Simulation summary

Calculations on orthorhombic AlLuSi [Cmcm] (J ∥ [100] on (011), single crystal, Fuchs-Sondheimer-type diffuse surfaces with p = 0) with r²SCAN + a Boltzmann size-effect model (remark: not checked against measurements; its bulk resistivity comes from a calculation that missed its lab check) yield a thin-film resistivity at 295 K (5 nm thick) of 20.9 μΩ cm, a thin-film resistivity at 295 K (10 nm thick) of 16.0 μΩ cm and a thin-film resistivity at 295 K (20 nm thick) of 13.2 μΩ cm.